a single Mo adatom on Al(111) with Mn in a quarter of its top layer by PBEsol (remark: the adatom is metastable, as it's lower once it enters or rearranges the surface; the adatom is partly embedded, or the surface buckles under it; the added element's arrangement is assumed) => energy change on exchange with a surface atom -0.731 eV